First-principles data

Task: estimate the HSE06 result for O interstitial near the interface of SiO<sub>2</sub> and Si<sub>0.75</sub>Ge<sub>0.25</sub>(110) strained to Si (3.3 Å into the amorphous SiO2 from interface 1, bonded to 2 Si at charge 0, bonded to 2 Si at charge -2) (remark: one site in one model; its rebonding leaves an atom further out short of a bond; this method missed its lab check).
Answer: isotropic Si-29 hyperfine coupling of the atom with the most spin (charge state -1) -297.5 MHz

Task: estimate the HSE06 result for nitrogen vacancy (V_N) close to the interface between amorphous Al<sub>2</sub>O<sub>3</sub> and amorphous Si<sub>3</sub>N<sub>4</sub> (1.8 Å into the amorphous Si3N4 from interface 2, at a site bonded to 3 Si) (remark: one site in one model; this method missed its lab check).
Answer: isotropic Si-29 hyperfine coupling of the atom with the most spin (charge state +2) -705.8 MHz

Q: What does HSE06 give for a silicon monovacancy near the interface of SiO<sub>2</sub> with the (111) face of silicon (3.8 Å into the Si from interface 2, at a site bonded to 4 Si) (remark: one site in one model; this method missed its lab check)?
A: The isotropic Si-29 hyperfine coupling of the atom with the most spin (charge state -1) is -361.5 MHz.

Q: What does HSE06 give for interstitial hydrogen near the interface between HfSiO<sub>4</sub> and Si(001) (3.7 Å into the Si from interface 1, the upper (001) face of Si against HfSiO4, bonded to 2 Si at charge +1, bonded to 1 Si at charge -1) (remark: one site in one model; this method missed its lab check)?
A: The isotropic Si-29 hyperfine coupling of the atom with the most spin (charge state 0) is -124.8 MHz.

Q: What does HSE06 give for vacant O site near the boundary between SiO<sub>2</sub> and GaN(1-100) (5.4 Å into the amorphous SiO2 from interface 1, at a site bonded to 2 Si) (remark: one site in one model; this method missed its lab check)?
A: The isotropic Si-29 hyperfine coupling of the atom with the most spin (charge state +1) is -320.1 MHz.

Q: What does HSE06 give for a C vacancy near the interface of nitrided SiO2 on the polar faces of 4H-SiC (6.4 Å into the 4H-SiC from interface 1, the Si face, (0001), of 4H-SiC against nitrided SiO2, at a site bonded to 4 Si) (remark: one site in one model; this method missed its lab check)?
A: The isotropic Si-29 hyperfine coupling of the atom with the most spin (charge state -1) is -328.8 MHz.

Q: What does HSE06 give for a silicon monovacancy near the interface of Si<sub>2</sub>N<sub>2</sub>O with the (001) face of silicon (3.5 Å into the Si from interface 2, at a site bonded to 4 Si) (remark: one site in one model; the carrier is trapped on other atoms nearby; this method missed its lab check)?
A: The isotropic Si-29 hyperfine coupling of the atom with the most spin (charge state -1) is -416.4 MHz.

Q: What does HSE06 give for an extra hydrogen atom in an interstitial position near the Al<sub>2</sub>O<sub>3</sub>/SiC(0001) boundary (4H polytype) (5.1 Å into the 4H-SiC from interface 2, the C face, (000-1), of 4H-SiC against Al2O3, bonded to 1 C + 1 Si at charge +1, bonded to 3 Si at charge -1) (remark: one site in one model; this method missed its lab check)?
A: The isotropic Si-29 hyperfine coupling of the atom with the most spin (charge state 0) is -167.3 MHz.